DFT results

Calculations on triclinic Sc2Si4O11 in P-1, No. 2 (with the lattice vectors of Al2Si4O11) with GW (G0W0@r2SCAN) yield a calculated band gap of 7.36 eV. With DFT (PBEsol), we obtain for rhombohedral RhAu2CsCl6 in R-3, No. 148 (P = 6 GPa) a calculated band gap of 1.29 eV. With TPSS, we obtain for orthorhombic AuRbS2 in Pmmm, No. 47 a calculated band gap of 0.60 eV. Calculations on SnSi9 in I-4 with HSE06 hybrid DFT yield a calculated band gap of 1.14 eV. With HSE12, we obtain for tetragonal WFr2OCl5 in I4mm, No. 107 (+3% (001) biaxial strain) a calculated band gap of 0.00 eV. Calculations on tetragonal Ru2LaB2 in I4/mmm, No. 139 with HSE06 hybrid DFT yield a calculated band gap of 0.00 eV. With B1WC, we obtain for trigonal Al2InP2As in P3m1, No. 156 (+1.5% (10-10) biaxial strain) a calculated band gap of 1.38 eV. With HSE06 hybrid DFT, we obtain for tetragonal BiCu2LiS4 in I-42m, No. 121 (+1.5% (001) biaxial strain) (remark: doubtful) a calculated band gap of 0.26 eV.